Computed values

When Ga incorporated on the Si sublattice (GaSi) in beta-Si3N4 (charge 0, spin 1/2, about Cs symmetry, nucleus: Si with 4 N at 1.73 to 1.74 Å, 3.35 Å from the atom with the most spin, mean of 4 alike) is calculated with PBEsol on HSE06 geometries (remark: the isotropic part lacks core polarization), the isotropic hyperfine interaction with the ²⁹Si nucleus is 4.09 MHz and the ²⁹Si anisotropic HFCC A_aniso (A∥ = A_iso + 2A_aniso) is -0.36 MHz.

We ran DFT-HSE06 on the C interstitial next to the N interstitial (C_i–N_i) in c-Si (charge 0, spin 1/2, about Cs symmetry, nucleus: Si with 4 Si at 2.32 to 2.36 Å, 3.42 Å from the atom with the most spin, mean of 2 alike) (remark: the isotropic part lacks core polarization) and found that its isotropic hyperfine interaction with the ²⁹Si nucleus is -32.2 MHz and its ²⁹Si anisotropic HFCC A_aniso (A∥ = A_iso + 2A_aniso) is -4.77 MHz.

We ran PBEsol on HSE06 geometries on N incorporated on the C sublattice next to the O interstitial (N_C–O_i) in 4H-SiC (P63mc, hexagonal) (4H polytype, charge 0, spin 1/2, on the quasi-cubic site of C, about Cs symmetry, nucleus: Si with 1 O at 1.62 Å, 2 C at 1.85 Å and 1 N at 1.95 Å, with the most spin) (remark: this charge is never the stable one; the isotropic part lacks core polarization) and found that its isotropic hyperfine interaction with the ²⁹Si nucleus is -242 MHz and its ²⁹Si anisotropic HFCC A_aniso (A∥ = A_iso + 2A_aniso) is -25.4 MHz.

We ran DD-PBE0 on HSE06 geometries on a Si vacancy next to the H interstitial (V_Si–H_i) in zinc-blende Si0.5Ge0.5 (F-43m, cubic) (an ordered alloy, charge -2, spin 1/2, about Cs symmetry, nucleus: Si with 4 Ge at 2.40 to 2.43 Å, 4.47 Å from the atom with the most spin, mean of 2 alike) (remark: rough, as it's sensitive to the k-mesh; the isotropic part lacks core polarization) and found that its isotropic hyperfine interaction with the ²⁹Si nucleus is -7.32 MHz and its ²⁹Si anisotropic HFCC A_aniso (A∥ = A_iso + 2A_aniso) is -1.67 MHz.

We ran DFT-HSE06 on Ti incorporated on the Si sublattice (TiSi) in sinoite (Si2N2O) (charge -1, spin 1/2, about C1 symmetry, nucleus: Si with 1 O at 1.63 Å and 3 N at 1.67 to 1.74 Å, 3.01 Å from the atom with the most spin) (remark: the isotropic part lacks core polarization) and found that its isotropic hyperfine interaction with the ²⁹Si nucleus is -31.0 MHz and its ²⁹Si anisotropic HFCC A_aniso (A∥ = A_iso + 2A_aniso) is -1.51 MHz.

When F incorporated on the O sublattice next to an O vacancy (FO–VO) in quartz (SiO2) (P3221, trigonal) (charge 0, spin 1/2, about C1 symmetry, nucleus: Si with 2 O at 1.65 Å and 1 Si at 2.40 Å, part of the defect and with the most spin) is calculated with DFT-HSE06 (remark: the isotropic part lacks core polarization), the isotropic hyperfine interaction with the ²⁹Si nucleus is -608 MHz and the ²⁹Si anisotropic HFCC A_aniso (A∥ = A_iso + 2A_aniso) is -68.0 MHz.